Simulation summary

With DD-PBE0 on HSE06 geometries, we obtain for a complex of a lithium atom occupying a gallium lattice site and a calcium atom occupying a gallium lattice site in beta-gallia (C2/m, No. 12) (charge 0, spin 1/2, on the Ga site with 4 O at a mean 1.84 Å and the Ga site with 6 O at a mean 2.00 Å, about C1 symmetry, nucleus: Ca with 6 O at 2.15 to 2.44 Å, part of the defect, 2.43 Å from the atom with the most spin) (remark: the isotropic part lacks core polarization) a ⁴³Ca Fermi-contact hyperfine constant of 0.97 MHz and an anisotropic ⁴³Ca hyperfine constant b (A∥ = a + 2b) of -0.23 MHz.
With DD-PBE0 on HSE06 geometries, we obtain for a complex of a zirconium atom occupying a silicon lattice site and a phosphorus atom occupying a silicon lattice site in α-quartz silicon dioxide (P3221, No. 154) (charge 0, spin 1/2, about C1 symmetry, nucleus: Zr with 5 O at 1.92 to 2.76 Å, part of the defect, 3.15 Å from the atom with the most spin) (remark: this charge is never the stable one) a ⁹¹Zr nuclear quadrupole coupling constant (NQCC) of 45.6 MHz and a N↑ − N↓ in the atom's Voronoi cell of 0.001 electrons.
Calculations on a freestanding ZnO thin film with (0001) orientation and 7 cation layers derived from the wurtzite structure (P63mc) (2×2 supercell, 2 × (OH⁻ on the +P face, H⁺ on the −P face), 1 Be_Zn per 36 Å² cell in the outermost −P cation layer) with r²SCAN on r²SCAN+rVV10 geometries (remark: the same calculation in r2SCAN+rVV10 missed its lab check) yield an E_seg(Be) vs. slab center, negative means segregation is favored of -0.357 eV per Be.
Calculations on F on O's site in ZrSiO4 (I41/amd) (charge 0, spin 1/2, about Cs symmetry, nucleus: Zr with 8 O at 2.12 to 2.31 Å, 3.63 Å from the atom with the most spin) with hybrid DFT (HSE06) (remark: hardly checked against measurements for such a metal; this charge is never the stable one; the orbital term is left out, and may be large; the isotropic part lacks core polarization) yield a b(⁹¹Zr) (axial hf coupling, A∥ = a + 2b) of -0.72 MHz.
Calculations on ZrO2 + 12.5 at.% La (cation basis), orthorhombic Pbca, antipolar, with 3.12% of O sites empty to balance the dopant charge (coherent with the (001) plane of the polar phase at +2% biaxial strain, in its own most stable orientation, one SQS supercell (Zr28La4O62)) with r²SCAN+rVV10 (remark: not checked against measurements) yield a min(apc, bpc, cpc) of 5.066 Å, an intermediate pseudocubic lattice constant of 5.243 Å and a longest pseudocubic lattice constant of 5.380 Å.
Calculations on a complex of a magnesium atom occupying a silicon lattice site and an arsenic atom occupying a silicon lattice site in 4H-silicon carbide (4H polytype, charge +1, spin 1, on the hexagonal site of Si and the quasi-cubic site of Si, about Cs symmetry, nucleus: Si with 4 C at 1.86 to 1.90 Å, 1.86 Å from the atom with the most spin) with hybrid DFT (HSE06) (remark: the isotropic part lacks core polarization) yield a weakest principal silicon-29 hyperfine coupling of 14.7 MHz, a ²⁹Si principal hyperfine coupling constant (intermediate in magnitude) of 14.9 MHz and a silicon-29 hyperfine interaction along the principal axis of strongest coupling of 15.2 MHz.
Calculations on a complex of hydrogen at an interstitial site and a silicon atom occupying an arsenic lattice site in gallium(III) arsenide (lowest-energy configuration for each charge state) with hybrid DFT (HSE06) yield an Ω_rel at q = 0 of 9.3 Å³, a formation energy sensitivity to equibiaxial tensile strain in the (001) plane for the defect with charge 0, ∂E_form/∂ε of -48 meV/%, a rate of change of the formation energy with uniaxial-stress tensile strain along [110], q = 0, lowest value over orientations of -34 meV/% and a strain derivative of the defect formation energy for uniaxial stress along [110] (tensile strain positive), charge state 0, maximum over defect orientations of -13 meV/%.
With DFT (r2SCAN), we obtain for (001) cleavage through a layer of substitutional N on Si sites in molybdenum disilicide (I4/mmm, No. 139) (C11b structure, 2.44 N per nm² or 1 per 4 primitive cells of the plane, charge-neutral cell, cleaved between atomic planes 1.33 Å apart, Si-terminated on both sides, N at the relaxed surface after cleavage) a workfunction (of the face with N) of 4.7 eV.
Calculations on the etch step (*N)SiF3 + HF(g) + H2O(g) → *NH + H2O(g) + SiF4(g) (HF breaking the last Si-N back bond, with H2O as the proton's relay; once the site has reacted with 2 HF) on β-Si3N4(0001) with 6.0 F and 6.0 NH per nm² (1.50 nm² cell) with HSE06-D3(BJ)//r²SCAN+rVV10 with a CCSD(T) cluster correction (remark: not checked against measurements) yield an E(slab with both reactants co-adsorbed) − E(slab) − ΣE(isolated molecules) of -0.89 eV, an energy of reaction for infinitely separated reactants and products of -0.79 eV, a ΔE (separated reactants → adsorbed products) of -1.50 eV and an energy cost of releasing both volatile products from the surface into the gas phase of 0.70 eV.
With r²SCAN on HSE06 geometries, we obtain for Si on Hf's site next to Ti on Hf's site in HfO2 (Pca21) (charge +1, spin 1/2, about C1 symmetry, nucleus: Ti with 6 O at 1.84 to 2.24 Å, part of the defect, 5.13 Å from the atom with the most spin) (remark: transition-metal guests' couplings missed their lab check; a lower, rearranged state exists; the electron may be partly the host's own; in a test radical the isotropic part was over 25% off the all-electron value) an isotropic part of the ⁴⁷Ti hyperfine tensor of 0.03 MHz and a ⁴⁷Ti anisotropic hyperfine coupling b (A∥ = a + 2b) of -0.04 MHz.
Calculations on an In atom (neighbours O at 2.06, 2.13, 2.25 and 2.54 Å; H at 1.71 Å; nearest metal Zn at 3.05 Å; 1.71 Å from the defect) at an O vacancy with one H 2.8 Å away (charge -1; as H on metal; the missing O was bonded to 4 In; the metals nearest to the vacant site are In at 1.7 Å, In at 2.0 Å, In at 2.2 Å, In at 2.4 Å and Ga at 3.4 Å) in a-In–Ga–Zn–O with cation ratio In:Ga:Zn = 3:2:1 with r²SCAN ΔSCF (remark: not checked against measurements; a learned potential made the glass; it may ionize in a larger cell; metals trap two of the electrons, and in HSE06 such forms are almost never as stable as charge +1; without the cell's charged background, about 0.2 eV higher per unit of positive charge) yield an In 3d BE shift vs. mean In BE of the defect-free film of -0.16 eV.
Calculations on the product complex of the gas-phase abstraction Rh(EtCp)(CO)2 + O → Rh(cyclo[C(CHCH3)CHCHCHCH])(CO)2 + OH (on the triplet surface) with ωB97X-D3(BJ) yield a C-H bond length (bond that breaks during the reaction) of 4.46 Å, a Mayer bond order (MBO) of the C–H bond cleaved during the reaction of 0.00, an oxygen–hydrogen distance for the bond that the reaction forms of 0.97 Å and a MBO(O–H) for the bond formed during the reaction of 0.97.
Calculations on an N atom (in C12H33HfN4; bonded to 2 C and Hf; N-C 1.47 Å, N-Hf 2.11 Å) of reacted Hf(NEtMe)4 (turned into C12H33HfN4 (with H from the slab, on O)) on hydroxylated bixbyite In2O3(111), with 3.4 bridging OH per nm² (coverage 0.56 per nm²) with r²SCAN on r²SCAN+rVV10 geometries (remark: other products may be lower) yield a N Bader charge (ground state) of -1.29 e, an atoms-in-molecules (AIM) charge on N with the core vacancy present and its charge counted of -1.21 e and an adsorbate Bader electron gain in the core-hole state (overstates charge transfer) of 0.19.
With PBE0-D3(BJ)/SMD//B3LYP-D4, we obtain for the aqueous cleavage of the Si-Si bond of SiF2-Si on an edge of a ten-atom cage cut from silicon and capped with H, as on a (100) face (a cluster model of silicon) by HF2⁻ with NH4⁺ (3 further explicit waters, etchant at 1 mol/L, its parts already together, an alternative to the lowest path found, associative path) (remark: this method missed its lab check; rough, as a constrained structure stands in for a saddle) a ΔG‡ at 25 °C (maximum rise in G from the reactants or any prior minimum) of 57.2 kJ mol⁻¹.
With PBEsol on HSE06 geometries, we obtain for vanadium (V, which isn't a vacancy) on Si's site in Si2N2O (Cmc21) (charge -2, spin 3/2, about C1 symmetry, nucleus: V with 1 O at 1.92 Å and 3 N at 2.04 to 2.05 Å, part of the defect and with the most spin) (remark: transition-metal guests' couplings missed their lab check; the orbital term is left out, and may be large) a Fermi contact contribution to the ⁵¹V hyperfine coupling of -70.2 MHz and a vanadium-51 axial hyperfine parameter b (with A∥ = a + 2b) of 8.65 MHz.
With harmonic transition-state theory on RPBE//rev-vdW-DF2, we obtain for the surface step H2* → 2 H* over Al-terminated Al3Ta(110) carrying 8.6 Cl per nm² (slab area 1.4 × 10⁻¹⁴ cm² per cell) (remark: the surface itself rearranges; the layer has a lower arrangement that the search missed; may include a further rebuilding of the surface; the saddle is mainly another motion than the bond's breaking) a log10 kf(200 °C) in s⁻¹ of 0.5, a log10 kf(300 °C) in s⁻¹ of 2.2 and a log10 kf(400 °C) in s⁻¹ of 3.5.